Computed values

At the PBE+D3(BJ) level, LaCuZn (Imm2) shows a density of states within about 0.2 eV of the Fermi energy of 0.739 states/eV per atom, a Hill-averaged shear modulus GH of 17.28 GPa, a Hill-averaged Young's modulus of 47.69 GPa, a Poisson's ratio νH in the Hill approximation of 0.380, a longitudinal acoustic velocity (polycrystalline average) of 3.515 km/s and a polycrystalline transverse sound velocity of 1.547 km/s.

At the SCAN level, Bi₂InAg (P6̄m2) (on the lattice of AgInSn2) (remark: doubtful) shows a density of states within about 0.2 eV of the Fermi energy of 0.493 states/eV per atom.